DFT results

compound, case, functional, Ga self-force constant (same in all directions) [eV/Å²]
ZnTe, "Ga_Zn defect, charge state +1", PBEsol, 7.5